* Au2CuSn4 [C2/m]: r²SCAN electronic density of states near the Fermi level (within about 0.4 eV) 0.352 states/eV per atom
* PdRu3Ti8 [P4/mmm]: rVV10 electronic density of states near the Fermi level (within about 0.4 eV) 0.934 states/eV per atom
* O4TiV [Pmc21], neutral vacant vanadium site, calculated in a cell of 24 atoms: GGA-PBEsol electronic density of states near the Fermi level (within about 0.4 eV) 0.072 states/eV per atom, spin polarisation near the Fermi level -32.09 %, total magnetic moment per cell 1 Bohr magnetons, maximum site-projected spin moment 0.548 Bohr magnetons
* HfN3Y2 [I4/mmm], substitutional Bi impurity at the Y site, 1/10 substitution: optB88-vdW electronic density of states near the Fermi level (within about 0.4 eV) 0.182 states/eV per atom
* SrCd2Ge2 [I4/mmm]: r2SCAN+SOC electronic density of states near the Fermi level (within about 0.4 eV) 0.325 states/eV per atom
* Ca2Pt3Si4Ti [P-4m2], neutral vacant Si site (site 2 of 3), calculated in a cell of 40 atoms: TPSS electronic density of states near the Fermi level (within about 0.4 eV) 0.511 states/eV per atom
* CrIr7 [Fm-3m], substitutional Pd impurity at the Ir site (next to 12 Ir), 1/28 substitution: OFR2 electronic density of states near the Fermi level (within about 0.4 eV) 0.838 states/eV per atom, spin polarisation near the Fermi level 14.64 %, maximum site-projected spin moment 2.352 Bohr magnetons
* A15 Nb3Pt [Pm-3n], substitutional Ga impurity at the Nb site, 1/24 substitution: r2SCAN+SOC electronic density of states near the Fermi level (within about 0.4 eV) 0.908 states/eV per atom
* Nb9Se2Te16 [Cm], large pair separation: AM05 electronic density of states near the Fermi level (within about 0.4 eV) 0.467 states/eV per atom
* Ca4CoMg2Rh3 [C2]: HISS electronic density of states near the Fermi level (within about 0.4 eV) 0.330 states/eV per atom, spin polarisation near the Fermi level -2.08 %, maximum site-projected spin moment 2.013 Bohr magnetons
* ReS7SeW3 [P3m1]: rev-vdW-DF2 electronic density of states near the Fermi level (within about 0.4 eV) 0.214 states/eV per atom
* LaPtSn [P31m]: HSE electronic density of states near the Fermi level (within about 0.4 eV) 0.245 states/eV per atom
* Sb4Ta5 [I4/m]: r²SCAN electronic density of states near the Fermi level (within about 0.4 eV) 0.381 states/eV per atom
* Li3Nb4O12Sr [Im-3]: DFT-LDA electronic density of states near the Fermi level (within about 0.4 eV) 0.145 states/eV per atom
* MnIrPt2 [P4/mmm], Ni substituting for Ir, 1 in 8: GGA-PBEsol electronic density of states near the Fermi level (within about 0.4 eV) 0.897 states/eV per atom, spin polarisation near the Fermi level -1.61 %, total magnetic moment per cell 0.267 Bohr magnetons, maximum site-projected spin moment 3.440 Bohr magnetons
* CoMoNi2Si5 [I-4m2], substitutional Re impurity at the Mo site, 1/5 substitution: rev-vdW-DF2 electronic density of states near the Fermi level (within about 0.4 eV) 0.466 states/eV per atom
* Hf2NiP [P-1]: BEEF-vdW electronic density of states near the Fermi level (within about 0.4 eV) 0.655 states/eV per atom
* HfNb3Rh12 [Im-3m]: GGA-PBEsol electronic density of states near the Fermi level (within about 0.4 eV) 0.672 states/eV per atom, ΔE_mix vs. Pm-3m NbRh3 and Pm-3m HfRh3 -9.355 meV per atom
* HfPt3Se8 [P-3m1], neutral vacant Se site (site 4 of 4), calculated in a cell of 36 atoms: r2SCAN+D3(BJ) electronic density of states near the Fermi level (within about 0.4 eV) 0.220 states/eV per atom
* Al2Fe2PtRhTi2 [P-4m2], substitutional Si impurity at the Al site, 1/8 substitution: GGA-PBEsol electronic density of states near the Fermi level (within about 0.4 eV) 0.531 states/eV per atom, spin polarisation near the Fermi level 45.98 %, total magnetic moment per cell 4.95 Bohr magnetons, maximum site-projected spin moment 0.911 Bohr magnetons
* AgCu9Pd2Sn4 [Pm]: GGA-PBEsol electronic density of states near the Fermi level (within about 0.4 eV) 0.299 states/eV per atom
* CoPbSn [P4/mbm]: optB88-vdW electronic density of states near the Fermi level (within about 0.4 eV) 0.775 states/eV per atom
* Al3CuIrNiY3 [P-6]: SCAN electronic density of states near the Fermi level (within about 0.4 eV) 0.746 states/eV per atom
* CaGe2Rh2Sr [P4mm]: HSE electronic density of states near the Fermi level (within about 0.4 eV) 0.418 states/eV per atom, shear modulus (VRH average) 33.04 GPa, Young's modulus (Voigt–Reuss–Hill average) 78.25 GPa, elastic stiffness c11 146.3 GPa, elastic stiffness c12 48.88 GPa, elastic stiffness c13 30.23 GPa